Calculations on a (001)-oriented film of Al2MnGe (about 8 Å thick (on the ordered crystal's own axes), with Tl for the outermost Al) with r2SCAN yield a magnetic moment of 0.77 Bohr magnetons per atom.